Calculations on Ag4SnSiS6 (Cm) (+3% shear strain between [100] and [010]) with PET-MAD-S 1.6 (machine-learned potential) yield an energy relative to the unstrained structure of 0.696 meV per atom and a tangential stress of 0.344 GPa.
Calculations on Ta3Ge (I-4) (+3% biaxial strain in the (001) plane) with PET-OMAD-S (machine-learned potential) yield an energy relative to the unstrained structure of 29.88 meV per atom and a mean in-plane stress (negative in compression) of 9.067 GPa.
Calculations on B20 RuGe (ε_[001] = -0.75%, uniaxial) with DFT (r2SCAN) yield an energy relative to the unstrained structure of 0.384 meV per atom and a uniaxial stress σ (positive in tension) of -1.110 GPa.
With SevenNet-0 (machine-learned potential), we obtain for TiCo7 (Fm-3m) (-2.25% equibiaxial strain in (001)) an energy relative to the unstrained structure of 6.875 meV per atom and a mean in-plane stress (negative in compression) of -4.657 GPa.
Calculations on TiZr3SSe7 (P3m1) (+3.6% biaxial (0001) strain at constant perpendicular cell length) with rVV10 (remark: doubtful: two programs disagree under rVV10) yield an energy relative to the unstrained structure of 24.53 meV per atom.
With DFT (r2SCAN), we obtain for Mn2Hf3Si4 (C2/m) (+1.5% equibiaxial strain in (001)) (remark: doubtful) an energy relative to the unstrained structure of 7.336 meV per atom.
Calculations on CaPd4O8 (R-3m) (+3% equibiaxial strain in (0001)) with BEEF-vdW yield an energy relative to the unstrained structure of 16.40 meV per atom and a mean in-plane stress (negative in compression) of 5.784 GPa.
With DFT (r2SCAN), we obtain for a two-dimensional (2D) nanosheet of B2NSb (+2.25% in-plane biaxial strain) an energy relative to the unstrained structure of 10.97 meV per atom and a mean in-plane 2D stress (positive = tensile) of 2.324 N/m.